First-principles data

(100) facet of LiF, ligand transfer F* + Hacac → acac* + HF, which hands acac to a top Li atom (originally bonded to 5 F), 1.18 nm^2 surface supercell
functional: r²SCAN+rVV10
remark: the saddle may be that of another motion
zero-point vibrational energy correction to the barrier from the adsorbed state: -0.01 eV
zero-point energy correction to the transition-state energy, relative to the separated reactants: -0.01 eV

pristine Cu(111), surface Cu atom (bonded to 9 Cu, and to Cl and W of the adsorbate; 0.1 Å above the adsorbate-free surface's top heavy atom; one of 2 alike) beside intact adsorbed WCl5, 1.14 nm⁻² coverage
functional: PBEsol ΔSCF on r²SCAN+rVV10 geometries
remark: its lab check passed, but had no case like this; may be in another magnetic state
Cu 2p3/2 core-level binding energy (CLBE, Fermi-level reference, aligned to one measured peak): 932.53 eV
ΔBE(Cu 2p3/2) vs. the substrate peak: -0.28 eV

Cl + IrH(PF3)4 → HCl + Ir(PF3)4 (abstraction, gas phase)
functional: transition-state theory with Eckart tunneling on ωB97M-V//ωB97X-D3(BJ)
remark: not checked against measurements; in ωB97M-V at 300 °C it's limited by collisions, so only an upper bound; overstated, as the saddle lies below the reactants; strong spin-orbit coupling is left out
log10 k at 100 °C (high-pressure limit, k in cm³ molecule⁻¹ s⁻¹): -9.4
log10 k at 200 °C (high-pressure limit, k in cm³ molecule⁻¹ s⁻¹): -9.4
log10 k at 300 °C (high-pressure limit, k in cm³ molecule⁻¹ s⁻¹): -9.5
log10 k at 400 °C (high-pressure limit, k in cm³ molecule⁻¹ s⁻¹): -9.7

subsurface interstitial H under the Si-terminated TaSi2(10-12) surface, the most weakly bound atom of an adsorbed layer of 9.8 H atoms/nm² (10 per cell), with the others left on the surface, most stable site 2.15 to 4.3 Å deep
functional: rev-vdW-DF2
magnitude of the largest host-atom displacement from all H in the simulation cell: 0.28 Å
lattice distortion energy of the host per cell, induced by all H atoms together: 1.14 eV